DFT results

[r2SCAN] BaAgF5 (barium silver fluoride) (P-1): formation energy per atom = -2.51 eV/atom
[r2SCAN+rVV10] BaSrMgCl6 (P-31c): formation energy per atom = -2.65 eV/atom
[r2SCAN] Ca2Pt3Si5 (calcium platinum silicide) (Ibam): formation energy per atom = -0.88 eV/atom
[r2SCAN+rVV10] TiSnS3 (titanium tin sulfide) (Pnma): formation energy per atom = -1.12 eV/atom
[r2SCAN+rVV10] Sr2ScP2 (strontium scandium phosphide) (Ibam): formation energy per atom = -1.25 eV/atom
[r2SCAN] CrPd15Sb4 (P4/mmm): formation energy per atom = -0.33 eV/atom
[r2SCAN+rVV10] NaBa2CeSe4 (P2/m): formation energy per atom = -2.12 eV/atom
[r2SCAN] Ni2Pt5Ge (nickel platinum germanide) (Pbam): formation energy per atom = -0.21 eV/atom
[r2SCAN] Ce2PuO6 (cerium plutonium oxide) (P-3m1): formation energy per atom = -3.67 eV/atom
[r2SCAN] Mg-Ni-Cu compound Mg6NiCu5 (Immm): formation energy per atom = -0.06 eV/atom
[r2SCAN] Y-Mg-Pt compound YMg3Pt (P21/m): formation energy per atom = -0.57 eV/atom
[r2SCAN+rVV10] C12H10Cl2N2O2 (P-1): formation energy per atom = -0.14 eV/atom
[r2SCAN] In2Ba3TeO9 (P-3m1): formation energy per atom = -2.28 eV/atom
[r2SCAN] Mg-Ag-Ga compound MgAg2Ga (P4/mmm): formation energy per atom = -0.09 eV/atom
[r2SCAN] Ba8RhAu2Sb (barium rhodium gold antimonide) (P2/m): formation energy per atom = -0.56 eV/atom
[r2SCAN] TiFeSi (titanium iron silicide) (Amm2): formation energy per atom = -0.65 eV/atom
[r2SCAN] ordered Hf0.5Zr0.5Au3 (C2/m): formation energy per atom = -0.47 eV/atom
[r2SCAN+rVV10] C16H12N4S2 (P-1): formation energy per atom = -0.01 eV/atom
[r2SCAN] Hf-Au-Zn compound Hf2AuZn6 (P-3m1): formation energy per atom = -0.20 eV/atom
[r2SCAN+rVV10] Tl2PtI5 (thallium platinum iodide) (Fmmm): formation energy per atom = -0.36 eV/atom
[r2SCAN+rVV10] C8H10K2N2Zn (C2/c): formation energy per atom = 0.10 eV/atom
[r2SCAN+rVV10] ordered CsCeTe0.5S1.5 (P3m1): formation energy per atom = -2.00 eV/atom
[r2SCAN] Hf-Ga compound HfGa (Pbcm): formation energy per atom = -0.57 eV/atom
[r2SCAN+rVV10] ordered USe0.5S1.5 (R-3m): formation energy per atom = -1.63 eV/atom